{"formula": "ZrO2:In (Pca2₁, 6.25% cation-site substitution, 1.56% of O sites vacant for charge balance)", "case": "(001) film with ε_xx = ε_yy = 0% in the film plane, one Zr30In2O63 SQS supercell, homogeneous reversal via space group Pbcm, O atoms traversing the cation planes", "xc": "r2SCAN+rVV10", "remark": "this method missed its lab check; real films switch at far lower fields", "intrinsic coercive field for forward switching, from the steepest slope of the energy path [MV/cm]": 16.6, "intrinsic coercive field for backward switching, from the steepest slope of the energy path [MV/cm]": 14.5}
{"formula": "CH3CCH2* dissociation to CH3CCH* and H* on C54-phase TiSi2(131) with mixed Si/Ti termination (indexed with a < b < c)", "xc": "r2SCAN+rVV10//rev-vdW-DF2", "remark": "not checked against measurements", "ΔE of reaction with adsorbates at infinite separation [eV]": -0.08}
{"formula": "Si3≡Si• dangling bond near the HfSiO4/Si(001) interface", "case": "0.6 Å into the Si from interface 1, the upper (001) face of Si against HfSiO4, total charge +1, reaction: Si-H + H in a bond of the channel → bare Si + H2", "xc": "r2SCAN", "remark": "one path at one site in one model; the H2 is bound to the site; the same calculation in HSE06 missed its lab check", "activation energy of the reverse reaction [eV]": 0.44}
{"formula": "Cl_O in amorphous Ga-Zn oxide (Ga:Zn = 2:1)", "case": "O site with Ga–O bonds of 1.94 and 2.13 Å and Zn–O bonds of 1.97 and 1.98 Å before substitution", "xc": "HISS", "remark": "a learned potential made the glass; not checked against measurements; one site in one model", "(+/-) transition level below the conduction band [eV]": 0.08}
{"formula": "wurtzite AlN", "case": "complex of B at the Al position and B at the Al position, charge +1, spin 1/2, about C1 symmetry, nucleus: N with 4 Al at 1.87 to 1.90 Å, 2.92 Å from the atom with the most spin", "xc": "PBEsol on HSE06 geometries", "¹⁴N isotropic hyperfine coupling constant [MHz]": 1.25, "dipolar hyperfine coupling T of ¹⁴N (A∥ = A_iso + 2T) [MHz]": 1.96, "¹⁴N NQCC [MHz]": 0.12, "spin-up minus spin-down electron count in the atom's Voronoi cell [electrons]": 0.035}
{"formula": "ZrO2(001) (monoclinic, clean surface)", "case": "ordered monolayer of the carboxylic acid C13H26O2 (R-COOH → RCOO* + H*, R = dodecyl, H* on a surface anion), grafting density 2.48 molecules/nm², 2 per simulation cell", "xc": "rev-vdW-DF2", "remark": "not checked against measurements; the surface may rebuild to a lower form; includes a rearrangement of the surface", "energy of reaction per attached molecule starting from the unfunctionalised substrate and the gas (negative if downhill) [eV]": -3.18, "monolayer formation energy per unit area from the uncoated surface and the gas (negative if favourable) [eV/nm²]": -7.9}
{"formula": "the reaction H2* + I* → HI* + H* on Al/Sc-terminated Al3Sc(111) precovered with 6.0 I per nm²", "case": "1.16 nm² cell", "xc": "rev-vdW-DF2", "remark": "not checked against measurements", "ΔE of reaction with adsorbates at infinite separation [eV]": 0.67}
{"formula": "Cr in place of Ga at the 180° domain wall on (21-30) in wurtzite GaN", "case": "an IDB* with a kink every 2½ cells, whose step moves those kinks, charge 0, one defect per 87 Å² of wall", "xc": "PBEsol on r2SCAN+rVV10 geometries", "remark": "not checked against measurements", "binding energy of the defect to the domain wall, positive for attraction [eV]": 0.289, "abs(ΔE) between the two domains [eV]": 0.004}
{"formula": "non-crystalline SiO2 bearing 4.1 surface OH groups per nm²", "case": "reaction (O)2Zr(C5H5)(NMe2)* + H2O → (O)2Zr(C5H5)(OH)* + HNMe2 (co-reactant's ligand exchange; following O-H* + ZrCp(NMe2)3 → O-Zr(C5H5)(NMe2)2* + HNMe2 and then O-H* + O-Zr(C5H5)(NMe2)2* → (O)2Zr(C5H5)(NMe2)* + HNMe2; the grafted Zr is bonded to two O of the surface), calculated in a cell of 1.45 square nanometers", "xc": "HSE06-D3(BJ)//r2SCAN+rVV10", "remark": "one patch of a glass that a learned potential made; the reference surface relaxed to a lower form", "calculated initial band gap E_g of the thin slab with its surface states [eV]": 4.83, "position of the slab's highest filled level on the vacuum scale prior to the reaction step [eV]": -6.07, "lowest unoccupied eigenvalue of the slab prior to the step (E_vac = 0) [eV]": -1.24, "calculated band gap of the thin slab at the transition state (surface states included) [eV]": 4.71, "calculated final-state band gap E_g of the thin slab (with surface states, without any gas-phase product) [eV]": 5.72, "energy of the slab's highest occupied state with respect to vacuum after reaction and desorption of any gaseous byproduct [eV]": -6.87}
{"formula": "amorphous In-Ga oxide (In:Ga = 1:5)", "case": "O atom (bonded to 3 Ga; 3.62 Å from the defect) at interstitial H (charge +1; as a hydroxyl; nearest metals Ga at 2.3 Å, Ga at 2.6 Å, Ga at 2.8 Å, Ga at 2.8 Å and Ga at 2.8 Å)", "xc": "LAK on r2SCAN geometries", "remark": "such values missed their lab check; a learned potential made the glass", "¹⁷O quadrupole coupling constant (C_Q) [MHz]": 5.61}
{"formula": "the product complex of the gas-phase ligand exchange Ta((CH3)3CN)(N(CH3)2)3 + SiH2Cl2 → Ta((CH3)3CN)(N(CH3)2)2Cl + SiH2ClN(CH3)2", "case": "singlet", "xc": "ωB97X-D3(BJ)", "entropy relative to the separated reactants at 298 K and 1 bar [J/(mol K)]": -220.6, "r(N–Si) for the extra bond linking the two reactants [angstrom]": 2.00, "Mayer bond order (MBO) of the additional N–Si bond linking the reactants": 0.55, "q_Hirshfeld (first reactant fragment) [e]": 0.36}
{"formula": "pristine (110) facet of rutile-type TiO2", "case": "Si atom (in Cl3Si; bonded to 3 Cl, and to Ti of the surface) of the adsorbed product of the step Si2Cl6 → SiCl3* + SiCl3* (SiCl3 = trichlorosilyl), surface concentration Γ = 0.87 nm⁻²", "xc": "HSE06 ΔSCF on r2SCAN+rVV10 geometries", "remark": "its lab check passed, but had no case like this; the product may have lower forms", "binding energy E_b of the silicon 2p3/2 level with respect to the vacuum level of the surface without adsorbates (calibrated to one measured line) [eV]": 107.18}